First-principles data

crystal; space group; case; functional; remark; result
platinum silicide; Pnma; freestanding 0.9-nm-thick (010)-oriented thin film, 5 atomic layers, 300 K, current along [001]; PBEsol + non-self-consistent spin-orbit coupling on rescaled r²SCAN geometries; not checked against measurements; "width-normalized ballistic conductance 2.97 G₀/nm; Sharvin conductance per unit area 0.256 ×10¹⁵ S/m²; (G_bal/A)/(G_bal/A)_bulk 0.657; conductivity ratio σ/σ_bulk assuming equal, constant relaxation times 0.326"
silver; Fm-3m; freestanding 0.73-nm-thick (110)-oriented thin film, 5 atomic layers, 300 K, current along [001]; PBEsol on rescaled r²SCAN geometries; not checked against measurements; "width-normalized ballistic conductance at ΔEF = -0.2 eV 7.20 G₀/nm; width-normalized ballistic conductance at ΔEF = -0.1 eV 7.38 G₀/nm; width-normalized ballistic conductance at ΔEF = +0.1 eV 7.69 G₀/nm; width-normalized ballistic conductance at ΔEF = +0.2 eV 7.72 G₀/nm"